First-principles data

| Crystal | Symmetry | Functional | Colour CIELAB (L*) | Colour CIELAB (a*) | Colour CIELAB (b*) | Colour CIELAB (C*) |
|---|---|---|---|---|---|---|
| Zn2RhMg3Y3 | P-62m, no. 189 | r2SCAN | 82 | -1 | 13 | 13 |
| Ga4Ti2Hf | I4/mmm, no. 139 | r2SCAN | 75 | 2 | 0.00 | 2 |
| Ga4Rh3NiSr2 | P-4m2, no. 115 | r2SCAN | 81 | 3 | 2 | 3 |
| IrMnMoGe | F-43m, no. 216 | r2SCAN | 79 | -4 | 2 | 4 |
| Zn6ZrHf2 | P6/mmm, no. 191 | r2SCAN | 74 | 1 | 4 | 5 |
| Sn5Ni2Sc4 | P2/m, no. 10 | r2SCAN | 81 | 2 | 3 | 4 |
| Ag4BaAs3 | P4/mmm, no. 123 | r2SCAN | 65 | -1 | -6 | 6 |
| Zr4AuS8 | F-43m, no. 216 | r2SCAN | 68 | -8 | 6 | 10 |